DFT results

Calculations on ordered Sc0.25Al0.75N (Pm-3m, No. 221) (at 8 GPa) with r2SCAN meta-GGA (remark: without LO-TO splitting) yield a highest optical phonon frequency at Γ of 755 1/cm.